DFT results

[r2SCAN on HSE06 geometries] polar orthorhombic HfO2 (space group Pca21, orthorhombic), Al at the Hf position neighboring Ti at the Hf position, charge 0, spin 1/2, about C1 symmetry, nucleus: O with 1 Al at 1.88 Å, 1 Hf at 2.23 Å and 1 Ti at 2.70 Å, with the most spin (remark: a lower, rearranged state exists; the electron may be partly the host's own; in a test radical the isotropic part was over 25% off the all-electron value): isotropic ¹⁷O hyperfine constant A_iso = -89.8 MHz, ¹⁷O anisotropic hfi parameter (A∥ − a)/2 = -107 MHz
[r2SCAN on HSE06 geometries] corundum (Al2O3), Pd at the Al position, charge -2, spin 1/2, about C1 symmetry, nucleus: O with 3 Al at 1.75 to 1.87 Å and 1 Pd at 2.13 Å, 2.13 Å from the atom with the most spin (remark: in a test radical the isotropic part was over 25% off the all-electron value): isotropic ¹⁷O hyperfine constant A_iso = -8.62 MHz, ¹⁷O anisotropic hfi parameter (A∥ − a)/2 = -3.80 MHz
[HSE06] HfZrO4 (space group Pc, monoclinic), F at the O position neighboring W at the Hf position, polar orthorhombic phase, Hf and Zr in alternate (001) planes, charge -1, spin 1, on the O site with 2 Hf and 1 Zr at a mean 2.11 Å, about C1 symmetry, nucleus: O with 1 W at 2.05 Å, 1 Hf at 2.11 Å and 2 Zr at 2.13 to 2.22 Å, 2.05 Å from the atom with the most spin: isotropic ¹⁷O hyperfine constant A_iso = 1.24 MHz, ¹⁷O anisotropic hfi parameter (A∥ − a)/2 = 2.97 MHz, CQ(¹⁷O) = -1.64 MHz, EFG asymmetry parameter η = 0.52, spin density integrated over the atom's Voronoi cell = 0.062 electrons, Np↑ − Np↓ in the atom's PAW sphere = 0.014 electrons
[HSE06] m-ZrO2, In at the Zr position, charge +1, spin 1, about C1 symmetry, nucleus: O with 1 In at 2.08 Å and 2 Zr at 2.08 to 2.12 Å, 2.78 Å from the atom with the most spin (remark: a lower, rearranged state exists): isotropic ¹⁷O hyperfine constant A_iso = -6.00 MHz, ¹⁷O anisotropic hfi parameter (A∥ − a)/2 = 2.94 MHz, CQ(¹⁷O) = -2.80 MHz, EFG asymmetry parameter η = 0.50, spin density integrated over the atom's Voronoi cell = 0.064 electrons, s contribution to the site's PAW-sphere spin magnetisation = 0.002 electrons
[PBEsol on HSE06 geometries] argutite (GeO2), Al at the Ge position neighboring Si at the Ge position, charge 0, spin 1/2, about Cs symmetry, nucleus: O with 1 Si at 1.78 Å and 2 Ge at 1.89 to 1.95 Å, 2.54 Å from the atom with the most spin, mean of 2 alike: isotropic ¹⁷O hyperfine constant A_iso = -1.78 MHz, ¹⁷O anisotropic hfi parameter (A∥ − a)/2 = -6.30 MHz, CQ(¹⁷O) = 6.65 MHz, spin density integrated over the atom's Voronoi cell = 0.037 electrons
[PBEsol on HSE06 geometries] cubic Y2O3 (space group Ia-3), N on O's site next to a vacancy of O, charge 0, spin 1/2, about C1 symmetry, nucleus: O with 4 Y at 2.18 to 2.35 Å, 6.21 Å from the atom with the most spin: isotropic ¹⁷O hyperfine constant A_iso = -10.4 MHz, ¹⁷O anisotropic hfi parameter (A∥ − a)/2 = -1.39 MHz, CQ(¹⁷O) = -0.77 MHz, spin density integrated over the atom's Voronoi cell = 0.011 electrons
[r2SCAN on HSE06 geometries] MgO, Cr at the Mg position, charge +1, spin 3/2, about Oh symmetry, nucleus: O with 1 Cr at 2.02 Å and 5 Mg at 2.12 to 2.21 Å, 2.02 Å from the atom with the most spin, mean of 6 alike (remark: in a test radical the isotropic part was over 25% off the all-electron value): isotropic ¹⁷O hyperfine constant A_iso = -0.77 MHz, ¹⁷O anisotropic hfi parameter (A∥ − a)/2 = 1.46 MHz
[HSE06] wurtzite ZnO (space group P63mc), S on O's site next to a vacancy of Zn, charge -1, spin 1/2, about Cs symmetry, nucleus: O with 4 Zn at 1.96 to 1.99 Å, 3.59 Å from the atom with the most spin, mean of 2 alike (remark: this charge is never the stable one): isotropic ¹⁷O hyperfine constant A_iso = -4.34 MHz, ¹⁷O anisotropic hfi parameter (A∥ − a)/2 = -3.89 MHz, CQ(¹⁷O) = -0.47 MHz, EFG asymmetry parameter η = 0.58, spin density integrated over the atom's Voronoi cell = 0.022 electrons, s contribution to the site's PAW-sphere spin magnetisation = 0.001 electrons
[DD-PBE0 on HSE06 geometries] rutile (TiO2), F at the O position neighboring F at the O position, charge +1, spin 1/2, about C1 symmetry, nucleus: O with 3 Ti at 1.86 to 2.04 Å, 2.04 Å from the atom with the most spin (remark: this charge is never the stable one): isotropic ¹⁷O hyperfine constant A_iso = 4.88 MHz, ¹⁷O anisotropic hfi parameter (A∥ − a)/2 = -2.22 MHz, spin density integrated over the atom's Voronoi cell = 0.013 electrons
[r2SCAN on HSE06 geometries] hexagonal La2O3 (space group P-3m1), Al on La's site next to Ge on La's site, charge 0, spin 1/2, about C1 symmetry, nucleus: O with 1 Ge at 1.80 Å and 3 La at 2.55 to 2.71 Å, 1.8 Å from the atom with the most spin, mean of 2 alike (remark: this charge is never the stable one; in a test radical the isotropic part was over 25% off the all-electron value): isotropic ¹⁷O hyperfine constant A_iso = -45.1 MHz, ¹⁷O anisotropic hfi parameter (A∥ − a)/2 = -17.3 MHz
[HSE06] tetragonal SrTiO3 (space group I4/mcm), Cd on Ti's site, charge -1, spin 1/2, about C1 symmetry, nucleus: O with 1 Ti at 1.79 Å, 1 Cd at 2.15 Å and 4 Sr at 2.62 to 2.99 Å, 4.87 Å from the atom with the most spin (remark: this charge is never the stable one; some of the distortion may be the host's own): isotropic ¹⁷O hyperfine constant A_iso = -4.34 MHz, ¹⁷O anisotropic hfi parameter (A∥ − a)/2 = -2.03 MHz, CQ(¹⁷O) = -0.92 MHz, EFG asymmetry parameter η = 0.29, spin density integrated over the atom's Voronoi cell = 0.011 electrons, s contribution to the site's PAW-sphere spin magnetisation = 0.001 electrons
[r2SCAN on HSE06 geometries] alpha-quartz SiO2 (space group P3221, trigonal), As at the Si position neighboring Hf at the Si position, charge 0, spin 1/2, about C1 symmetry, nucleus: O with 1 Si at 1.63 Å and 1 As at 1.75 Å, 1.75 Å from the atom with the most spin (remark: this charge is never the stable one; in a test radical the isotropic part was over 25% off the all-electron value): isotropic ¹⁷O hyperfine constant A_iso = -42.6 MHz, ¹⁷O anisotropic hfi parameter (A∥ − a)/2 = -9.94 MHz
[PBEsol on HSE06 geometries] monoclinic Ga2O3, Fe at the Ga position neighboring Li at the Ga position, charge +1, spin 3, on the Ga site with 4 O at a mean 1.84 Å and the Ga site with 6 O at a mean 2.00 Å, about C1 symmetry, nucleus: O with 3 Ga at 1.85 to 2.01 Å, 5.79 Å from the atom with the most spin (remark: not a gapped ground state in this method): isotropic ¹⁷O hyperfine constant A_iso = -4.94 MHz, ¹⁷O anisotropic hfi parameter (A∥ − a)/2 = -5.96 MHz, CQ(¹⁷O) = 1.75 MHz, spin density integrated over the atom's Voronoi cell = 0.220 electrons
[HSE06] hafnon (HfSiO4), La at the Hf position neighboring La at the Hf position, charge 0, spin 1, about C1 symmetry, nucleus: O with 1 Si at 1.65 Å and 1 Hf at 2.09 Å, with the most spin (remark: the defect's images may have set the spin's place): isotropic ¹⁷O hyperfine constant A_iso = -27.5 MHz, ¹⁷O anisotropic hfi parameter (A∥ − a)/2 = -46.3 MHz, CQ(¹⁷O) = -9.40 MHz, EFG asymmetry parameter η = 0.79, spin density integrated over the atom's Voronoi cell = 0.565 electrons, s contribution to the site's PAW-sphere spin magnetisation = 0.011 electrons
[PBEsol on HSE06 geometries] zircon-type ZrSiO4, O vacancy neighboring the O vacancy, charge +1, spin 1/2, about C2v symmetry, nucleus: O with 1 Si at 1.63 Å and 2 Zr at 2.16 to 2.24 Å, 3.52 Å from the atom with the most spin, mean of 4 alike: isotropic ¹⁷O hyperfine constant A_iso = -2.09 MHz, ¹⁷O anisotropic hfi parameter (A∥ − a)/2 = -1.48 MHz, CQ(¹⁷O) = -2.24 MHz, spin density integrated over the atom's Voronoi cell = 0.018 electrons